Simulation summary

| formula | space group | case | functional | remark | result |
|---|---|---|---|---|---|
| Ba2Si5N8 | Pmn21 | - | r2SCAN | - | bulk modulus B0 174 GPa |
| Li2AgPO4 | No. 31 | - | HSE06 | - | mean atomic volume 11.1 Å³/atom |
| CdSb2 | No. 33 | - | Boltzmann equation in r²SCAN+rVV10 | - | fraction of the phonon thermal conductivity carried by interband tunneling at 300 K (r2SCAN BTE) 2.12 %; κL,max/κL,min at 300 K (r2SCAN, BTE) 1.13; minimum principal component of κph(300 K) from the BTE at the r²SCAN level 2.80 W/(m·K); mean relative phonon linewidth at 300 K (BTE, r2SCAN) 1.93 %; r2SCAN BTE lattice thermal conductivity at 300 K, averaged over x, y and z 2.96 W/(m·K) |
| HfSnS3 | No. 36 | - | HSE06, on the structure from r²SCAN+rVV10 | - | optical dielectric constant ε∞ calculated with HSE06 8.73 |
| BaSr2AlP3 | No. 64 | - | r²SCAN+rVV10 | - | shear modulus of elasticity 18 GPa; Young's modulus E 48 GPa |
| Lu2TeS2 | No. 71 | - | r²SCAN+rVV10 | - | ΔEf -2.06 eV/atom |
| W2RuB6 | No. 63 | - | r2SCAN | - | ΔEf -0.35 eV/atom |
| Ge4Mo3N9 | P-6m2 | - | r2SCAN | - | reflectance contrast between polarisations at 555 nm 2 points |
| GaVO4 (gallium vanadate) | No. 12 | - | r²SCAN+U | - | mean atomic volume 11.3 Å³/atom |
| Na2SbAsSeS3 | P1 | - | r²SCAN+rVV10 | - | mean atomic volume 24.4 Å³/atom |
| CaHgO2 | No. 63 | - | r²SCAN0 | - | calculated minimum direct band gap 4.84 eV; mass density 5.46 g/cm³; energy above the lowest-energy combination of other phases 63 meV/atom |
| SnGe2I6 | No. 148 | carriers: holes | HSE06 | - | mh* in the lightest direction (HSE06) 1.15 m_0; HSE06-calculated hole mass mh along the highest-mass direction 1.31 m_0; hole density-of-states effective mass (HSE06) 3.90 m_0; assured hole density-of-states effective mass (HSE06) 3.90 m_0; valence-band Nv*K* at the HSE06 level 5.9; assured hole Fermi surface complexity factor (HSE06) 5.9 |
| ZnBe4Te4S | No. 160 | temperature: 300 | r2SCAN | - | LTC in the direction of easiest heat flow at 300 K from the phonon Boltzmann equation at the r2SCAN level 33.16 W/(m·K); isotropic average of the lattice thermal conductivity tensor at 300 K without isotopic disorder (phonon Boltzmann equation, r2SCAN meta-GGA) 33.38 W/(m·K); τ_4ph⁻¹/τ_tot⁻¹ for heat-carrying modes (r2SCAN-BTE, T = 300 K) 8.0 %; phonon mean free path at which the normalized cumulative κL reaches 0.5 (BTE with r2SCAN, T = 300 K) 148.5 nm; phononic thermal conductivity κph parallel to the crystallographic a axis at 300 K from the BTE at the r2SCAN level 33.16 W/(m·K); BTE-calculated b-direction phonon thermal conductivity κph at 300 K in r2SCAN 33.16 W/(m·K) |
| La2MoO6 | No. 142 | - | MPB, on r²SCAN with the gap of HSE06 | - | shortest wavelength with anomalous dispersion in a waveguide 633 nm |
| Sr3MoO6 | No. 14 | temperature: 300 | r2SCAN | - | c-axis lattice thermal conductivity at 300 K from the Boltzmann transport equation with r2SCAN 1.33 W/(m·K) |
| FeAl2O4 (iron(II) aluminate) | No. 141 | - | PBEsol+U | - | static εr 11.1 |
| BaBi3O4SeCl (103) surface | No. 129 | - | r2SCAN | - | surface energy 0.40 J/m2 |
| IBr (iodine bromide) | No. 62 | - | r²SCAN+D4 | - | mean atomic volume 36.4 Å³/atom |
| CaNiCo2O6 | No. 63 | - | r2SCAN | - | ΔEf -1.70 eV/atom |
| YN (yttrium mononitride) | No. 194 | temperature: 300 | HSE06 | - | lattice part of the thermal conductivity parallel to c at 300 K (Boltzmann transport theory, HSE06 hybrid DFT) 69.33 W/(m·K) |
| Mg2Ni3O8 | No. 12 | - | derived from AMSET without the carriers' screening of phonons (r²SCAN's bands fitted to HSE06's, with spin-orbit coupling), and from the phonons' Boltzmann equation (r²SCAN+U) | - | p-type zT_max at 600 K with κ_lat extrapolated from 300 K 0.020 |
| Ge4Te5 | No. 164 | - | r2SCAN | - | minimum over directions of the r2SCAN phonon-limited resistivity ρ at 300 K 60.10 uOhm cm; ρ_max/ρ_min over crystal directions in r2SCAN 8.34; r2SCAN electron-phonon resistivity at 77 K in the Ziman approximation 18.54 uOhm cm; r2SCAN phonon-limited TCR at 300 K 0.342 % per K; r2SCAN Drude scattering time τ at 300 K 7.0 fs; ħω_p (r²SCAN) 2.87 eV |
| GaAl3As4 | P63mc | (11-21) surface | r²SCAN+rVV10 | may be polar | surface energy 1.05 J/m2 |
| ordered Ge0.25Si0.75C | No. 121 | temperature: 300 | HSE06 | - | lattice part of the thermal conductivity parallel to c at 300 K (Boltzmann transport theory, HSE06 hybrid DFT) 191.34 W/(m·K) |